Calculated properties

Compound, Symmetry, Theory, Remark, Formation energy [eV/atom]
CuBiTe3, No. 36, PBEsol, -, -0.06
NaRuBi2O6, No. 14, HSE06, not the ground state, -1.18
MnNi3Zn2, No. 164, MACE-MPA-0 (machine-learned potential), -, -0.20
YNbSn, No. 129, HSE06, doubtful: it includes the strain energy of another functional's geometry, -0.56
Ca2CuAl3, No. 194, SevenNet-l3i5 (machine-learned potential), -, -0.33
Hf2GaN, No. 166, r2SCAN, -, -1.16
NbTeSe, No. 8, HSE06+D3(BJ), doubtful: this method may have relaxed the cell to another structure than the given one, -0.75
VCr, No. 227, MS-B86bl, doubtful: it includes the strain energy of another functional's geometry, 0.02
MnFeCo3Ni2Pd, No. 2, MACE-MPA-0 (machine-learned potential), -, 0.01
TiTa2Ru6Al3, No. 164, vdW-DF3-opt2, doubtful: it includes the strain energy of another functional's geometry, -0.74
Sn2SbTe3Se, No. 5, r2SCAN, -, -0.17
PdRh2PtAg2, No. 12, r²SCAN+rVV10, -, 0.10
Rb2PdH2, No. 139, PET-OMat-S (machine-learned potential), -, -0.24
YAu3, No. 59, r2SCAN, -, -0.77
Te4O6ClF3, P1, r²SCAN+D3(BJ), -, -1.43
Ba2SnPb3Te6, Cm, r2SCAN, -, -0.97
V3Se, No. 223, PBEsol, -, -0.35
Hf5Nb4C6, No. 1, PBEsol, -, -0.76
Ir2PtNiAl4, No. 99, HSE06, doubtful: it includes the strain energy of another functional's geometry, -1.03
IrRh2Co5, No. 139, r2SCAN, -, 0.01
HfTa5Mo4, No. 123, HSE06, doubtful: it includes the strain energy of another functional's geometry, -0.13
Mg3Y2Au2, No. 65, HSE06, -, -0.51
MnNiS4, No. 12, PET-OMat-S (machine-learned potential), doubtful: it includes the strain energy of another functional's geometry, -0.38
Mg2InRu3Co6C3, No. 12, r2SCAN, doubtful: it includes the strain energy of another functional's geometry, 0.01